{"formula": "amorphous indium-zinc oxide (2:1 In:Zn)", "case": "O atom (bonded to 2 In and 1 Zn; 3.34 Å from the defect) at an O vacancy holding two H (charge +2; as one H on metal and a hydroxyl; the missing O was bonded to 4 In; nearest metals In at 2.1 Å, In at 2.2 Å, In at 2.7 Å, In at 3.1 Å and In at 3.5 Å)", "xc": "DFT (r2SCAN)", "remark": "such values missed their lab check; a learned potential made the glass", "¹⁷O QCC (C_Q) [MHz]": 5.14, "asymmetry parameter η of the electric field gradient tensor": 0.02}
{"formula": "Au", "sg": "Fm-3m", "case": "free-standing 0.71 nm thick (111) film, 3-atomic-layer-thick film", "xc": "RPBE on rescaled r2SCAN geometries", "N(E_F) [states/(eV atom)]": 0.333}
{"formula": "Ru in place of one Cu atom 4.1 Å below the Cu(111) surface", "xc": "rev-vdW-DF2", "Ru height above the topmost atoms of the clean surface [Å]": -4.11, "deviation of the ruthenium atom from the regular lattice position [Å]": 0.04, "nearest Ru–Cu separation [Å]": 2.57, "AIM atomic charge q_Ru [e]": -0.22, "Δr_max (host atoms) [Å]": 0.05}
{"formula": "selenium–silver neutral-atom pair in isolation", "case": "lowest state found, E(AB) − E(A) − E(B)", "xc": "scalar-relativistic ωB97M-V", "remark": "not checked against measurements", "interaction energy at a separation of 0.7 Å [eV]": 763.8, "interaction energy at a separation of 0.8 Å [eV]": 471.6, "interaction energy at a separation of 0.9 Å [eV]": 291.7, "interaction energy at a separation of 1 Å [eV]": 178.8, "interaction energy at a separation of 1.1 Å [eV]": 110.4, "interaction energy at a separation of 1.2 Å [eV]": 69.06}
{"formula": "reaction Al(N(CH3)2)3* + TiCpCl3* → Al(N(CH3)2)3Cl* + TiCpCl2* on Al-terminated γ-TiAl(110)", "xc": "harmonic transition-state theory on r2SCAN+rVV10//rev-vdW-DF2", "remark": "the same calculation in rev-vdW-DF2 missed its lab check on barriers; the energy of spin polarization is rev-vdW-DF2's; close to its periodic image, so may depend on the cell's size; may be too high, as its change with spin is borrowed; the slab's lower magnetic state isn't used", "200 °C forward rate constant per site at unit coverages, log10(k/s⁻¹)": 5.2, "300 °C forward rate constant per site at unit coverages, log10(k/s⁻¹)": 6.2, "400 °C forward rate constant per site at unit coverages, log10(k/s⁻¹)": 6.9, "log₁₀(k_−1/s⁻¹), reverse step, per site with θ = 1 for each reacting adsorbate, T = 300 °C": -0.5}
{"formula": "corundum (Al2O3)", "case": "substitutional Cr on the Al site (Cr_Al)", "xc": "r2SCAN with HSE06 band edges", "remark": "a further charge may be stable; the carriers may be the host's own; a charge may not be stable; this method missed its lab check", "q_max (stable charge states) [e]": 3}
{"formula": "4H-SiC", "case": "substitutional Cl on the C site (Cl_C), 4H phase, S = 1/2 center at the C h site, net charge +2 e, local symmetry close to Cs", "xc": "hybrid DFT (HSE06)", "net unpaired spin on all carbon atoms combined [electrons]": 0.27, "net unpaired spin on all chlorine atoms combined [electrons]": 0.02, "net unpaired spin on all silicon atoms combined [electrons]": 0.71}
{"formula": "indium gallium zinc oxide InGaZnO4", "sg": "P2/m", "case": "Al–vacancy defect pair (Al_Zn–V_In), Ga and Zn ordered in rows, charge -1, spin 1/2, on the In site with 6 O at a mean 2.19 Å, about Cs symmetry, nucleus: In with 6 O at 2.10 to 2.28 Å, 2.22 Å from the atom with the most spin, mean of 2 alike", "xc": "DD-PBE0 on HSE06 geometries", "C_Q(¹¹⁵In) [MHz]": 154, "local spin population from Voronoi analysis [electrons]": -0.005}
{"formula": "bare, unpassivated (110) NiAl", "case": "surface Al atom (bonded to 6 Ni and 2 Al, and to N of the adsorbate; 0.2 Å above the adsorbate-free surface's top heavy atom) beside intact adsorbed MeNH2, adsorbate coverage of 1.08 per nm²", "xc": "RPBE ΔSCF on r2SCAN+rVV10 geometries", "remark": "its lab check passed, but had no case like this; its calibration, in a metal, may not carry over", "Al 2p3/2 core-level binding energy (CLBE, Fermi-level reference, aligned to one measured peak) [eV]": 72.79}
{"formula": "(0001) surface of β-Si3N4 covered with NH2 (6.0 nm⁻²) and NH (6.0 nm⁻²)", "case": "reaction N-H* + SiH2I2 → N-SiHI2* + H2 (first ligand exchange), A_cell = 1.50 nm²", "xc": "r2SCAN+rVV10", "remark": "charges from the smooth valence density", "AIM charge of the reacting N atom in the transition structure [e]": -1.92, "AIM charge of the reacting Si atom in the transition structure [e]": 2.48}
{"formula": "dissociation step *CHCHCCHCH → *CHCHCCH + *CH on the (110) facet of CoSi2 terminated by both Co and Si", "xc": "optB88-vdW//rev-vdW-DF2", "remark": "not checked against measurements", "energy change of the surface reaction, each species adsorbed on its own [eV]": 0.83}
{"formula": "α-cristobalite SiO2(101) with 4.9 Si-H per nm²", "case": "etch step (*O)3SiH + HF(g) → (*O)2SiHF + *OH (HF breaking the Si-O back bond), 1.63 nm² cell", "xc": "rev-vdW-DF2//r2SCAN+rVV10", "remark": "r2SCAN+rVV10 missed its lab check on barriers", "intrinsic activation barrier (referenced to the adsorbed reactants) [eV]": 1.07, "relative TS energy (separated reactants = 0) [eV]": 0.78, "reverse barrier height [eV]": 0.63}
{"formula": "NiCl2(s)", "sg": "R-3m", "case": "etch reaction NiCl2(s) + 2 PMe3(g) → NiCl2(PMe3)2(g)", "xc": "ωB97M-V//r2SCAN+rVV10", "remark": "only r2SCAN+rVV10 has a lab check's verdict; another spin state is close in energy", "energy change of the overall reaction per etched atom [eV]": -0.29}
{"formula": "clean Rh(111)", "case": "surface Rh atom (bonded to 9 Rh, and to Cl of the adsorbate; level with the adsorbate-free surface's top heavy atom; one of 3 alike) beside the adsorbed product of the step TiCl4 → TiCl3* + Cl*, adsorbate coverage of 1.01 per nm²", "xc": "r2SCAN+rVV10", "remark": "the product may have lower forms", "minimum Rh–Rh bond length [Å]": 2.63, "maximum bond distance r_max(Rh–Rh) [Å]": 2.76, "distance from surface Rh to the bonded Cl atom of the adsorbate [Å]": 2.44}
{"formula": "gaseous P(NMe2)3", "case": "name: tris(dimethylamino)phosphine", "xc": "B2GP-PLYP-D3(BJ)//ωB97X-D3(BJ)", "remark": "not checked against measurements", "ionisation energy (vertical) [eV]": 7.50, "first adiabatic ionization energy [eV]": 6.62}
{"formula": "clean W(110)", "case": "reaction SiMe2(NMe2)2 → C6H17N2Si* + H* (by C-H scission; SiMe2(NMe2)2 = bis(dimethylamino)dimethylsilane), in-plane cell area 1.13 nm²", "xc": "r2SCAN+rVV10", "remark": "this method missed its lab check on barriers", "ΔE‡ (from the adsorbed state) [eV]": 0.21, "E_TS − E(separated reactants) [eV]": -1.74}
{"formula": "Al", "sg": "Fm-3m", "case": "O-P pair (interstitial O and P on Al's site), supercell of 108 sites, pair distance 3.18 Å, 2 shared host neighbours, O with 4 neighbouring Al", "xc": "DFT (r2SCAN)", "remark": "not checked against measurements", "binding energy E_b (positive values indicate an attractive interaction) [eV]": 0.125}
{"formula": "the reaction CH3CNHCH2* → CH3CNHCH* + H* on Ir(111)", "xc": "rev-vdW-DF2", "remark": "not checked against measurements", "energy change of the surface reaction, each species adsorbed on its own [eV]": -0.22}
{"formula": "amorphous ZrO2", "case": "reaction Zr-O + NH3 → Zr-NH2 + H-O of one molecule with one Zr-O bond, at one 2.02 Å bond picked for a low transition state, with the attacked Zr bonded to 6 O, and the leaving O to 3 Zr at angles of 130° and 132° to the bond", "xc": "rev-vdW-DF2 on r2SCAN+rVV10 geometries", "remark": "the same calculation in r2SCAN+rVV10 missed its lab check on reaction energies; a learned potential made the glass; other bonds change too; the search is unsure in glasses with a metal; the attacked bond doesn't fully break", "product-state energy with the free molecule plus empty glass as the zero of energy (negative = more stable) [eV]": 0.47}
{"formula": "gaseous OsS⁺", "case": "sextet, cation of: osmium monosulfide", "xc": "r2SCAN-D4//ωB97X-D3(BJ)", "remark": "the doublet is spin-contaminated, so the true gap may differ much; a ground state's spin is unsure", "electronic energy of the doublet state relative to the sextet state [eV]": 0.48}
{"formula": "HCl adsorbed on Br-terminated Si(100)-(2×1) with one Br per dimer atom", "case": "0.85 intact molecules per nm²", "xc": "RPA+rSE@PBEsol//r2SCAN+rVV10", "remark": "not checked against measurements", "ΔE_ads (negative means binding) [eV]": -0.18}
{"formula": "the reaction HCHO* → HCO* + H* on Pt(111)", "xc": "optB88-vdW//rev-vdW-DF2", "remark": "the same calculation in rev-vdW-DF2 missed its lab check", "energy barrier for the surface reaction from the adsorbed initial state [eV]": 0.20, "transition-state level on the energy profile, with the gas-phase reactant as zero [eV]": -0.46}
{"formula": "wurtzite-phase AlN (0001) layer between two grounded W-terminated WN (0001) contacts", "case": "ferroelectric thickness 8 cation layers, mismatch strain applied to NiAs-type WN, abrupt junctions, one domain, layer 1 next to the electrode that P points away from", "xc": "r2SCAN+rVV10", "remark": "not checked against measurements", "out-of-plane polar cation–anion displacement in cation layer 7 [Å]": 0.60, "out-of-plane polar cation–anion displacement in cation layer 8 [Å]": 0.64}
{"formula": "a-In–Ga–Zn–O with cation ratio In:Ga:Zn = 2:1:1", "case": "O atom (bonded to 2 In, 1 Ga and 1 Zn at 1.92 to 2.33 Å), quenched sample no. 6, free of defects", "xc": "LAK on r2SCAN geometries", "remark": "such values missed their lab check; a learned potential made the glass", "¹⁷O QCC (C_Q) [MHz]": 2.48}